DFT results

Task: estimate the HSE result for zinc selenogallate (ZnGa₂Se₄) [P4̄2m].
Answer: ΔHf -0.77 eV per atom

Task: estimate the HSE result for Ca₃Hf₃Sb₂P₄ [P1̄].
Answer: ΔHf -1.17 eV per atom

Task: estimate the optB88-vdW result for TiNbCN [P3̄m1].
Answer: ΔHf -1.01 eV per atom

Q: What does GGA-PBEsol give for MoPd₂ [I4/mmm]?
A: The ΔHf is 0.03 eV per atom.

Experimentally, Ag2CdSnS4 (phase not stated) has a formation enthalpy of -383.3 kJ/mol (298 K).
Task: estimate the HSE result for Ag2CdSnS4 [I-42m].
Answer: ΔHf -0.44 eV per atom

Q: What does r²SCAN give for Zr₆AlN [R3̄]?
A: The ΔHf is -0.60 eV per atom.

Q: What does r²SCAN give for CaAl4As4Se [R3m]?
A: The ΔHf is -0.83 eV per atom.

In experiments on TaSi2 (P6222), the formation enthalpy is -28.466 kcal/mol (298 K).
Task: estimate the WC result for tantalum disilicide (TaSi₂) [P4/nmm].
Answer: ΔHf -0.41 eV per atom

Q: What does MACE-MPA-0 (machine-learned potential) give for ScNi₂Al [P6₃/mmc]?
A: The ΔHf is -0.60 eV per atom.

Task: estimate the LDA result for Mg2ScAu [P4mm].
Answer: ΔHf -0.43 eV per atom

Task: estimate the MACE-MPA-0 (machine-learned potential) result for Mg₂Cd₃ZnO₆ [C2].
Answer: ΔHf -1.69 eV per atom

Task: estimate the HSE result for Y₃RuZn₂ [P4/mmm].
Answer: ΔHf -0.45 eV per atom